Simulation summary

SrCu4Sn2 [I4/mcm] | r2SCAN meta-GGA | formation energy from the elements: -0.23 eV per atom
BaSe2 [#15] | r²SCAN+rVV10 | formation energy from the elements: -1.63 eV per atom
KPtTaTe3 [Cmcm] | r2SCAN meta-GGA | magnetic moment: 0.00 Bohr magnetons per atom
NaLiCo3S4 [#156] | r²SCAN+rVV10 | magnetic moment: 0.00 Bohr magnetons per atom
KLiCdS2 [#119] | HSEsol | formation energy from the elements: -1.15 eV per atom
TiCrSi [P-62m] | r2SCAN meta-GGA | formation energy from the elements: -0.55 eV per atom
Ca2TaVO6 [#14] | DFT (PBE) | magnetic moment: 0.00 Bohr magnetons per atom
Nd2FeAlO6 [P21/c] | r²SCAN+U | formation energy from the elements: -3.21 eV per atom